Simulation summary

At the r2SCAN meta-GGA level, an O atom (bonded to 1 In, 2 Ga and 1 Zn; 3.84 Å from the defect) at interstitial H (charge -1; as a hydroxyl; nearest metals Ga at 2.5 Å, Zn at 2.7 Å, In at 2.8 Å, In at 3.1 Å and In at 3.1 Å) in InGaZnO4 (amorphous, low density, 4.75 g/cm³) (remark: such values missed their lab check; a learned potential made the glass; metals trap two of the electrons, and in HSE06 such forms are almost never as stable as charge +1; includes a lasting rearrangement of the glass) shows a ¹⁷O quadrupolar coupling constant C_Q of -3.39 MHz and an electric-field-gradient (EFG) asymmetry η of 0.64.